DFT results

AlB3N4, 2D form; PBE+D3(BJ); ionisation energy: 5.58 eV
SiO2 (Cc), (010) surface, 13.2 Å film; HSE06@PBE; ionisation energy: 7.90 eV; vs experimental value: SiO2 (amorphous): ionisation energy 9.4 eV
HgCdSe2, (11-20) film, about 9 Å thick; r2SCAN+D3(BJ); ionisation energy: 5.93 eV
TiAsCl (#156), 2D form, 2-layer stack; PBE+D3(BJ) (remark: doubtful); ionisation energy: 4.94 eV